| Formula | Symmetry | Case | Functional | Remark | f-orbital spin population in the atom's PAW sphere [electrons] |
|---|---|---|---|---|---|
| HfZrO4 | Pc | La on Hf's site, polar orthorhombic phase, Hf and Zr in alternate (001) planes, charge +1, spin 1, about C1 symmetry, nucleus: Zr with 7 O at 2.03 to 2.28 Å, 8.3 Å from the atom with the most spin | HSE06 hybrid DFT | a lower, rearranged state exists; the defect's images may have set the spin's place | 0.001 |
| zircon-type ZrSiO4 | - | (V_O–Al_Si) defect complex, charge 0, spin 1/2, about Cs symmetry, nucleus: Zr with 7 O at 2.07 to 2.25 Å, 3.69 Å from the atom with the most spin | HSE06 hybrid DFT | - | 0.001 |